DFT results

formula; symmetry; system; method; largest Sn–ligand distance in the first coordination shell [Å]; strain component in the direction normal to (001) [%]
ordered Sn0.125Ge0.75Si0.125; Cm, monoclinic; biaxial ε_∥ = -3%, (001) plane; DFT-PBEsol; 2.577; 2.106